Simulation summary

With r2SCAN, we obtain for eta2-CuAl(010) surface (remark: on (010), next to Al) a barrier to splitting adsorbed NH3 in r2SCAN of 1.11 eV, a barrier to splitting gaseous NH3 in r2SCAN of 0.30 eV and a transition-state energy for splitting NH3 in r2SCAN of 0.295 eV.
With r2SCAN, we obtain for Nd3IO7 (Cmc2_1, orthorhombic) (spin-restricted) a density of 6.61 g/cm³.
Calculations on CsCl-type barium sulfide(211) surface with r²SCAN+rVV10 yield an ionization energy of 4.18 eV. In experiments on BaS (cubic, Fm-3m), the ionisation energy is 4.9 eV (298 K, photoelectric threshold).
With PBEsol, we obtain for Pd5InAs(100) surface (P4/mmm, tetragonal) a surface energy of 1.53 J/m².
With r2SCAN, we obtain for Hf3Cu4 (I4/mmm) (remark: the magnetic order is undecided) a largest atomic moment of 0.13 μB, a magnetisation of 0.03 T and a size of the spin polarisation at Fermi level of 2 %.
With r2SCAN, we obtain for Ba8Nb7VO28 (Cm, monoclinic) a formation energy of -3.07 eV per atom.
With r²SCAN+rVV10, we obtain for the neutral V(Se) defect in Ag2ZnSiSe4 (I-4, tetragonal) (Se-rich regime) a formation energy of 2.29 eV.
Calculations on the (100) surface of Zr2Zn3Al (Pmm2) with r2SCAN yield a surface energy of 1.81 J/m².
Calculations on niobium phosphide (Fm-3m, cubic) with r2SCAN yield a magnetic moment of 0.00 μB per atom.
With HSE06+MBD-FI (on r²SCAN+rVV10's structures), we obtain for NbPdTe2 (P21/c) (scheme: MBD-FI, parts: layers) an exfoliation energy in HSE06+MBD-FI of 28.8 meV/Å².
Calculations on BaLaO (P4/nmm, tetragonal) with r²SCAN+rVV10 yield a density of 4.21 g/cm³, an energy above competing phases of 52 meV/atom, a cohesive energy of 5.14 eV/atom and a states at Fermi level of 0.62 per eV per atom.
Calculations on Bi8In4CrNb3O28(010) surface (P1, triclinic) with r2SCAN yield a surface energy of 0.72 J/m².